First-principles data

RPBE//r2SCAN+rVV10 run on H-covered GaN(0001), with one Sc atom in the nearest like top site that isn't bonded to the site, reaction H* + H* → H2(g) (recombinative desorption) at two neighbouring top atoms (Ga-H and Ga-H), H-covered to 0.75 monolayer, 1.05 nm² periodic surface cell (remark: not checked against measurements; the initial surface has a lower form) finished: reaction energy ΔE_r to the isolated products = 0.97 eV, ΔE_r to the adsorbed product state, prior to desorption = 2.00 eV
optB88-vdW//rev-vdW-DF2 run on CH3CH2OH* → CH2CH2OH* + H* on Pt(111) (remark: not checked against measurements) finished: reaction energy for separately adsorbed reactants and products = -0.01 eV
r2SCAN+rVV10//rev-vdW-DF2 run on Cl loss from adsorbed Al(CH3)2Cl to give Al(CH3)2* and Cl* on Al/Ni-terminated NiAl(110) with 12.8 atoms/nm² of predeposited Al, 0.94 nm² surface supercell (remark: this method puts whole depositions too far uphill; an adsorbed state may be short-lived; the surface itself rearranges) finished: reaction energy for separately adsorbed reactants and products = 0.29 eV
rev-vdW-DF2 run on the reaction AlCpI2* → AlCpI* + I* on Al-terminated Ni2Al3(10-11) (remark: this method puts whole depositions too far uphill; an adsorbate's ring lies on the surface, and has nearly left its metal) finished: reaction energy for separately adsorbed reactants and products = -0.27 eV
r2SCAN+rVV10//rev-vdW-DF2 run on dissociation of adsorbed AlH(CH3)2I into adsorbed AlH(CH3)I and CH3 on the (101) surface of θ-CuAl2, Al/Cu-terminated (remark: this method puts whole depositions too far uphill; a bond is so stretched that an adsorbate may be little more than its pieces) finished: reaction energy for separately adsorbed reactants and products = 0.03 eV
RPBE//rev-vdW-DF2 run on elementary step cyclo[CH(O)CHCH2CH2CHCH]* → cyclo[CH(O)CHCHCH2CHCH]* + H* on the Ir(100) surface (remark: not checked against measurements) finished: reaction energy for separately adsorbed reactants and products = -0.41 eV
r2SCAN+rVV10 run on non-crystalline Si3N4 with areal densities of 4.3 fluorine atoms/nm² and 4.3 NH groups/nm², etch step (*N)3SiF + HF(g) + HF(g) → (*N)2SiF2 + *NH + HF(g) (HF breaking the Si-N back bond, with a second HF as the proton's relay), fourfold-coordinated Si, initially 1.58 Å from F and 1.73/1.77/1.80 Å from its N neighbors, 1.80 Å bond dissociates, 1.16 nm² simulation cell (remark: not checked against measurements; its edge-sharing tetrahedra may be unusually reactive; one patch of a glass that a learned potential made; one site of one small amorphous model; the surface is metastable, as it has a lower form) finished: energy of the separated products relative to the separated reactants = -2.05 eV, reaction energy before product desorption (relative to isolated reactants) = -2.76 eV, desorption energy E_des of the volatile product = 0.71 eV
rev-vdW-DF2 run on the reaction Si3H8* → SiH3SiH2* + SiH3* on Si-terminated Mo3Si(110) precovered with 8.9 Si per nm², 1.35 nm² cell (remark: not checked against measurements) finished: reaction energy for separately adsorbed reactants and products = -1.18 eV
rev-vdW-DF2 on r2SCAN+rVV10 geometries run on GeS2 in non-crystalline form, reaction S-S + HCl → S-Cl + H-S of one molecule with one S-S bond, bond length 2.06 Å at one typical site, S under attack bonded to 1 S and 1 Ge, leaving S to 1 S and 1 Ge, inclined 100° to the bond (remark: the same calculation in r2SCAN+rVV10 missed its lab check on reaction energies; a learned potential made the glass; the molecule splits at another bond first) finished: reaction energy ΔE referenced to the isolated molecule and the bare glass, negative if favorable = 0.75 eV
r2SCAN on r2SCAN+rVV10 geometries run on amorphous Na2Si2O5, reaction Na-O + NH3 → Na-NH2 + H-O of one molecule with one Na-O bond, at one 2.28 Å bond picked as typical, with the attacked Na bonded to 5 O, and the leaving O to 1 Si and 3 Na at angles of 86°, 99° and 134° to the bond (remark: the same calculation in r2SCAN+rVV10 missed its lab check on reaction energies; a learned potential made the glass; other bonds change too; the search is unsure in glasses with a metal; includes a lasting rearrangement of the glass) finished: reaction energy ΔE referenced to the isolated molecule and the bare glass, negative if favorable = 1.75 eV
HSE06-D3(BJ)//r2SCAN+rVV10 with a CCSD(T) cluster correction run on Si(100)-(2×1), with one H on each dimer atom, etch step (*Si)2(*SiH)SiH + OH(g) → (*Si)2(*SiH)Si• + H2O(g) (OH• taking H), 1.18 nm² cell (remark: not checked against measurements) finished: energy of the separated products relative to the separated reactants = -1.76 eV, reaction energy before product desorption (relative to isolated reactants) = -1.96 eV, desorption energy E_des of the volatile product = 0.20 eV
optB88-vdW//rev-vdW-DF2 run on reaction CH2C(CH2)NC* → CH2CCH2* + CN* on Ni-terminated δ-Ni2Si(100) (axes b < a < c) precovered with 7.6 Si per nm², 1.05 nm² surface supercell (remark: not checked against measurements) finished: reaction energy for separately adsorbed reactants and products = 0.23 eV